Within r2SCAN on a learned potential's geometries, an added fluorine atom in amorphous Ru37Ta37N26 (mean of the per-cell values) (remark: a learned potential made the glass; too high, as those sites weren't relaxed in DFT) is found to have a median of the other sites' energies referenced to the most stable site of 2.73 eV.
Within r2SCAN on a learned potential's geometries, an extra Ar atom in amorphous Ta36Si14N50 (mean over cells) (remark: a learned potential made the glass; too high, as those sites weren't relaxed in DFT) is found to have a median of the other sites' energies referenced to the most stable site of 4.79 eV.